Crystal  Space group  Case  Functional  Ga-As bond length (most elongated bond of this type) under a tensile strain of 12.5% [Å]  Ga-As bond length (most elongated bond of this type) under a tensile strain of 15% [Å]  Ga-As bond length (most elongated bond of this type) under a tensile strain of 16.6% [Å]  Ga-As bond length (most elongated bond of this type) under a tensile strain of 17.5% [Å]  Ga-As bond length (most elongated bond of this type) under a tensile strain of 18.8% [Å]  Ga-As bond length (most elongated bond of this type) under a tensile strain of 20% [Å]
GaAs  F-43m, #216  ordered alloy formed by replacing 1 out of every 8 Ga atoms with Mn, neutral Ga7MnAs8 supercell, space group F-43m, uniaxial tension along [111], all other stress components relaxed  r2SCAN meta-GGA  2.721  2.815  2.895  2.940  3.017  3.508